Simulation summary

With HSE06, we obtain for P on C's site with added H near the interface of SiO2 on 4H-SiC(11-20) (2.1 Å into the 4H-SiC from interface 1) (remark: one site in one model) a total spin moment in charge state 0 of 0.00 Bohr magnetons.
Calculations on a surface Ti atom (bonded to 4 O and Cl, and to F of the adsorbate; 2.6 Å below the adsorbate-free surface's top heavy atom) beside reacted F2 (split into 2 × F (on Ti)) on chlorinated rutile TiO2(110), with 2.6 terminal Cl and 2.6 bridging Cl per nm² (θ = 0.87 nm⁻²) with r2SCAN ΔSCF on r2SCAN+rVV10 geometries (remark: its lab check passed, but had no case like this; the substrate's Ti line converged slowly; other products may be lower; less sure for a transition metal in a compound) yield a Ti 2p3/2 BE shift from the substrate line (initial-state part only) of -0.10 eV.
With r2SCAN+rVV10, we obtain for the reaction SiH2(g) + Cl* → SiH2Cl* (insertion in a surface bond) at a surface Ge atom on chlorine-covered germanium (001) 2×1 surface (surface cell area 2.56 nm²) (remark: a structure isn't fully relaxed) a zero-point vibrational contribution to ΔE_ads in the pre-reaction state of 0.17 eV.
Calculations on the band of the symmetric Si-C stretch of CH3 bonded to Si (mixed with the Si-O stretch of O bonded to C and Si; motion of the slab's own bonds; one mode per cell) at the reacting site after the step O-H* + SiMe3(OMe) → O-SiMe2(OMe)* + CH4 on Q³ α-cristobalite SiO2(101) surface (4.9 SiOH nm⁻²) (1.6 nm² supercell) with r2SCAN+rVV10 (remark: the product may have lower forms; less sure, as it couples to atoms that were held) yield a contrib. of named motion to band of 46 %.
With HSE06 + one-dimensional multiphonon theory, we obtain for Ge on Si's site in Si2N2O [Cmc21] (net spin 0 μB at charge 0 and 1 μB at charge -1) (remark: one charge is never the lowest (negative U); from an extrapolated curve; such values missed their lab check badly, and real capture can be far faster) an electron capture cross section by direct multiphonon emission at 300 K for the defect in charge state 0 of 3.6e-18 cm², an electron capture cross section by direct multiphonon emission at 150 K for the defect in charge state 0 of 1.1e-20 cm², an electron capture cross section by direct multiphonon emission at 450 K for the defect in charge state 0 of 4.7e-17 cm², an electron trapping coefficient at 300 K via direct multiphonon emission, trap charge state 0 prior to capture of 6.3e-11 cm³/s and an activation energy of the electron capture cross-section near 300 K, charge state 0 of 0.19 eV.
With HSE06, we obtain for the Mg_Si–P_Si pair in 4H-SiC [P63mc] (ground-state structure at each charge state q) (remark: not checked against measurements) an E(0/+) - E_VBM of 0.34 eV, a pressure coefficient of the (+1/0) transition level relative to the valence band maximum of 0 meV/GPa and a pressure dependence of the (+1/0) level depth below E_C, d(E_C − E_T)/dP of 2 meV/GPa.
With PBEsol, we obtain for the band of the N-H stretch of weakly hydrogen-bonded NH bonded to two Si (9 modes per cell) on β-Si3N4(0001) with 6.0 F and 6.0 NH per nm² (1.5 nm² cell) (remark: not checked against measurements) an IR intensity per cell from the dynamic dipole normal to the surface of 160 km/mol.
With optB86b-vdW, we obtain for a bilayer of ZrSSe (S-Zr-Se from the bottom) on GaSe sliding from AbbA BaC to AbbA CbA stacking (atomic planes listed from the bottom, A/B/C for anions, layers strained to share one in-plane unit cell) (remark: not checked against measurements) an in-plane lattice parameter a of 3.741 Å, a change in the potential step ΔV = V(vacuum above) − V(vacuum below) of 17.9 mV and a switchable out-of-plane polarization P_2D (half the absolute change in dipole per area) of 0.079 pC/m.